First-principles data

Σ3 (112)[11̄0] symmetric tilt grain boundary of CsCl-structured NiAl with substitutional Ta on Al sites, 4.98 solute atoms/nm² | PBEsol + Landauer transport (remark: the same calculation in r2SCAN missed its lab check on pure metals' clean boundaries; may not be converged) | specific resistance added to the clean boundary's: 0.805 fΩ m² | specific resistance: 1.09 fΩ m² | mean electron reflection probability: 53.3 % | Landauer conductance per area: 0.4907 ×10¹⁵ S/m²